BaBeTe₂ (space group R3̄m)
functional: GGA-PBEsol
remark: doubtful: the cell is unstable against strain in DFT
elastic constant C11: 39.23 GPa
elastic constant C12: 54.47 GPa
elastic constant C13: 33.96 GPa
elastic constant C33: 93.36 GPa
elastic constant C44: 14.65 GPa

Cs₂AgAlH₆ (space group Fm3̄m)
functional: GGA-PBEsol
remark: doubtful: the cell is unstable against strain in DFT
elastic constant C11: -554.8 GPa
elastic constant C12: 334.8 GPa
elastic constant C44: 35.67 GPa